{"formula": "TiTaO₄", "sg": "P2/c", "case": "(010) slab, film 11.3 angstroms in thickness", "xc": "DFT (PBEsol)", "net spin moment [μB per atom]": 0.17}
{"formula": "Ir₃CoSi₂", "sg": "Pmc2₁", "xc": "DFT (PBEsol)", "net spin moment [μB per atom]": 0.07}
{"formula": "MnFe₂Ni₃", "sg": "Amm2", "case": "(010) slab, film 5.2 angstroms in thickness", "xc": "HSE06 hybrid DFT", "net spin moment [μB per atom]": 2.12}
{"formula": "Co₃PtNi₂", "case": "film, in (100) orientation,, thickness ≈ 11 Å, indices referred to the ordered cell, Cu substituted for the outermost Ni", "xc": "HSE06 hybrid DFT", "net spin moment [μB per atom]": 1.24}
{"formula": "Rh₄Pt₅", "case": "film, in (110) orientation,, film thickness ~12 Å, {100}-oriented with respect to the parent cubic axes, Ni in place of the outermost Pt", "xc": "r2SCAN meta-GGA", "net spin moment [μB per atom]": 0.78}
{"formula": "Co3AgCu2", "sg": "P3m1", "case": "(11-20) surface, 7.7 Å film", "xc": "DFT (PBEsol)", "net spin moment [μB per atom]": 0.84}
{"formula": "Fe₈Co₂Si", "sg": "C2/m", "xc": "DFT-LDA", "net spin moment [μB per atom]": 1.89}
{"formula": "Mn2Fe3Ni2", "sg": "C2/m", "xc": "HSE06 hybrid DFT", "remark": "not the ground state", "net spin moment [μB per atom]": 2.43}
{"formula": "UNi₂P₂", "sg": "I4/mmm", "case": "(100) slab, film 7.4 angstroms in thickness", "xc": "DFT (PBEsol)", "net spin moment [μB per atom]": 0.45}
{"formula": "La2CoPtO6", "sg": "P21/c", "xc": "optB88-vdW", "net spin moment [μB per atom]": 0.30}
{"formula": "Mn₂ZrWO₈", "sg": "Cmmm", "case": "(010) slab, film 3.5 angstroms in thickness", "xc": "HSE06 hybrid DFT", "remark": "not the ground state", "net spin moment [μB per atom]": 0.67}
{"formula": "Ti₄Fe₂As₃", "case": "film, in (010) orientation,, ~11 Å slab cut parallel to {10-10} of the hexagonal parent structure, with Hf occupying the outermost Ti sites", "xc": "r2SCAN meta-GGA", "net spin moment [μB per atom]": 0.44}
{"formula": "Fe₃Si (triiron silicide)", "sg": "P6₃/mmc", "xc": "DFT (PBEsol)", "net spin moment [μB per atom]": 1.14, "lab value": "Fe3Si (D0_3 (AlFe3 type), Fm-3m): saturation moment per atom 1.21 μB (6.5 K)"}
{"formula": "Co₃Ag₂Al", "sg": "C2/m", "case": "(100) slab, film 12.2 angstroms in thickness", "xc": "r2SCAN meta-GGA", "net spin moment [μB per atom]": 0.90}
{"formula": "Mn₄AlC₂As", "sg": "P6̄m2", "xc": "HSE06 hybrid DFT", "net spin moment [μB per atom]": 1.27}
{"formula": "Co₂PdCuO", "sg": "P4/mmm", "xc": "LDA+U", "net spin moment [μB per atom]": 0.63}
{"formula": "Co4NiCu", "sg": "P3m1", "case": "(11-20) surface, 4.9 Å film", "xc": "r2SCAN meta-GGA", "net spin moment [μB per atom]": 1.41}
{"formula": "V4Nb2MoWTe16", "sg": "Amm2", "xc": "HSE06 hybrid DFT", "remark": "doubtful: the cells may be in different spin or electronic states, so their differences needn't come from the stated change", "net spin moment [μB per atom]": 0.18}
{"formula": "CoAgCu₄", "sg": "P4mm", "case": "(110) slab, film 5.5 angstroms in thickness", "xc": "WC", "net spin moment [μB per atom]": 0.28}
{"formula": "CoAg", "sg": "P3̄m1", "case": "(101̄0) slab, film 9.3 angstroms in thickness", "xc": "r²SCAN+rVV10", "net spin moment [μB per atom]": 0.96}
{"formula": "U₂Co₃Si", "sg": "P6₃/mmc", "case": "(101̄0) slab, film 4.4 angstroms in thickness", "xc": "DFT (PBEsol)", "remark": "doubtful", "net spin moment [μB per atom]": 0.54}
{"formula": "Mn₄FeNi₃Ge₄", "sg": "Imm2", "xc": "r2SCAN meta-GGA", "net spin moment [μB per atom]": 1.40}
{"formula": "IrPdCo₂Si₂", "sg": "P4mm", "xc": "HSE12", "remark": "doubtful: it relaxed to a cell whose proportions differ from the given one's by over 8%", "net spin moment [μB per atom]": 0.52}
{"formula": "Sc₂IrCo", "sg": "Fm3̄m", "case": "(110) slab, film 11.1 angstroms in thickness", "xc": "HSE06 hybrid DFT", "net spin moment [μB per atom]": 0.16}
{"formula": "Ni₃Cu", "sg": "P4/mmm", "case": "(110) slab, film 5.2 angstroms in thickness", "xc": "r2SCAN meta-GGA", "net spin moment [μB per atom]": 0.55}
{"formula": "Mo₂VSe₅Te", "sg": "Cm", "xc": "HSE06+D3(BJ)", "net spin moment [μB per atom]": 0.11}
{"formula": "Ir2NiO6", "sg": "P42/mnm", "case": "(001) surface, 13.9 Å film", "xc": "DFT-LDA", "net spin moment [μB per atom]": 0.22}
{"formula": "YFeIrSi2", "sg": "I-4m2", "case": "(100) surface, 6.0 Å film", "xc": "DFT (PBEsol)", "net spin moment [μB per atom]": 0.23}
{"formula": "Ba₂UMnS₅O", "sg": "I4mm", "xc": "PBEsol+SOC", "net spin moment [μB per atom]": 0.49}
{"formula": "TaMn4Al3", "sg": "P4/mmm", "case": "(110) surface, 8.5 Å film", "xc": "HSE06 hybrid DFT", "net spin moment [μB per atom]": 1.65}
{"formula": "EuIrSn2", "sg": "Cmcm", "case": "(001) surface, 7.5 Å film", "xc": "HISS", "net spin moment [μB per atom]": 1.76}
{"formula": "ScMnSi", "case": "film, in (100) orientation,, thickness ≈ 8 Å, indices referred to the ordered cell, V substituted for the outermost Mn", "xc": "DFT (PBEsol)", "net spin moment [μB per atom]": 0.07}